| compound | space group | case | method | remark | result |
|---|---|---|---|---|---|
| Mo4BSi | P4/mcc, #124 | (101) slab, 7.4 Å slab | optPBE-vdW | doubtful: it includes the strain energy of another functional's geometry | surface energy σ 2.58 J/m2 |
| Ge2Si5C5 | P3m1, #156 | tin substitutional on silicon (site 3 of 5), 1/20 substitution | r²SCAN | - | DOS within ~0.4 eV of EF 0.108 states/eV per atom |
| MoSi2-type Ti2Pd | I4/mmm | Mo substituting for Pd, 1 in 9 | MS0 | - | DOS within ~0.4 eV of EF 0.717 states/eV per atom |
| Ba2AuP | Fm-3m | (110) surface, 13.8 Å film | MS1 | - | E_vac − E_VBM 2.95 eV |
| Cs2K4IBr5 | Cmmm, #65 | - | MS-PBEl | - | CBM effective mass 0.42 m0 |
| PdFe5Pt | Cm | - | PBEsol | doubtful: the cell and its end members may not have kept one structure | mixing enthalpy with respect to C2/m PdPt6 and C2/m PdFe6 -41.65 meV atom⁻¹ |
| Rb2KCu3As2 | R-3m, #166 | - | PBEsol | - | calculated VBM–CBM gap 1.34 eV |
| Sr2Ag2In | C2/c | - | PET-OMat-S (machine-learned potential) | - | average volume per atom 29.3 A^3/atom |
| double perovskite strontium aluminum tantalate | Fm-3m, #225 | zinc substitutional on tantalum, 1/4 substitution | WC | doubtful | cell spin magnetic moment 2.981 μB |
| ordered ScSe0.25S0.75 | Cmmm, #65 | neutral vacant selenium site, 32-atom host supercell | r²SCAN | - | DOS within ~0.4 eV of EF 0.499 states/eV per atom |
| Si2CGe | Pmc21 | Al substituting for Si (site 1 of 4), 1 in 16 | r²SCAN | - | substitution energy E_sub -0.76 eV |
| ordered Zr0.5Ti0.5Fe2Zn20 | F-43m, #216 | - | HSE06 | - | average volume per atom 14.4 A^3/atom |